According to CAM-B3LYP, neutral Ge on the Zn site (4-fold site) in Zn2GeSiN4 in Pm, no. 6 (32-atom simulation cell) has a theoretical gap between filled and empty levels of 3.877 eV.
At the LDA level, Ti replacing In in wurtzite InAs (1/18 substitution) (remark: doubtful: the moment doesn't fit the electron count, so bands are partly filled on this k-mesh) shows a theoretical gap between filled and empty levels of 0.000 eV.
At the r2SCAN+D3(BJ) level, a neutral Hg interstitial in CdHg4Zn3Te8 in Cmm2 (32-atom cell) shows a theoretical gap between filled and empty levels of 0.000 eV.
According to r2SCAN0, Te replacing Se (site 2 of 2) in Cu2CdSnSSe3 in Cm, no. 8 (1/12 substitution) has a theoretical gap between filled and empty levels of 1.706 eV.
According to revTPSS, N replacing O (site 5 of 5) in MgZrTiO5 in Cmc2_1, no. 36 (10% N doping) has a theoretical gap between filled and empty levels of 0.859 eV.
According to DD-RSH-CAM, Re replacing Y in fergusonite YNbO4 in C2/c, no. 15 (1/8 substitution) has a theoretical gap between filled and empty levels of 2.576 eV, a net spin moment of the cell of 2 μB and a largest spin moment on one atom of 1.288 μB.
At the GGA-PBEsol level, Te replacing As in In2Ga2AsSb3 in P3m1, no. 156 (1/4 substitution) shows a theoretical gap between filled and empty levels of 0.000 eV.
At the DD-r2SCANH level, a neutral native H interstitial in CoC4N2H8O4 in C2/m, no. 12 (38-atom simulation cell) shows a theoretical gap between filled and empty levels of 1.629 eV, a net spin moment of the cell of 5 μB and a largest spin moment on one atom of 2.739 μB.